Task: estimate the SevenNet-l3i5 (machine-learned potential) result for tetragonal Hf₄CrN₄ (I4/m).
Answer: bulk modulus 188 GPa

Q: What does r2SCAN+D3(BJ) give for an atomically thin sheet of trigonal Zr₃S₅Te (P31m) (2-layer stack)?
A: The cleavage energy is 0.3 J/m².